First-principles data

tetragonal zinc hafnium bismuth antimonide (Zn4Hf4Bi3Sb) in I4mm by HSE06 -> calculated E_g 0.00 eV
half-Heusler PtTiGe in F-43m by HSE06 -> calculated E_g 1.64 eV
rhombohedral sodium scandium selenide (NaScSe2) in R-3m by r2SCAN -> calculated E_g 1.66 eV
tetragonal Rh-Cu-In compound Rh3Cu2In in P4/mmm, lattice fixed to that of Rh3Zn2In by rev-vdW-DF2 -> calculated E_g 0.00 eV
GeH in R-3m, on the lattice of SiH by CAM-B3LYP -> calculated E_g 5.00 eV
tetragonal Ba-Pt-Li compound BaPt2Li4 in I4/mmm by HSE06 -> calculated E_g 0.00 eV
triclinic aluminum gallium sulfide (AlGa3S6) in P1 by r2SCAN+D3(BJ)-ATM -> calculated E_g 2.48 eV
rhombohedral PbZrCaSrO6 in R3 by HSEsol+SOC -> calculated E_g 3.86 eV